Calculated properties

r2SCAN+rVV10 on rescaled PBEsol geometries predicts that the [1-11]-oriented step edge on the (110) face of Mo [Im-3m, #229] (1 ML high, unreconstructed) (remark: not checked against measurements; not resolved from the numerical error) has an inverse-square step repulsion constant A (A/w² contribution to the step energy per length at separation w) of -165 meV Å.
RPBE on rescaled PBEsol geometries gives the close-packed ledge of type A, with a fourfold microfacet, on (111)-oriented surfaces of NiSi2 (fluorite (C1) lattice, unreconstructed, monolayer-high step) (remark: not checked against measurements; not resolved from the numerical error) an inverse-square step repulsion constant A (A/w² contribution to the step energy per length at separation w) of -787 meV Å.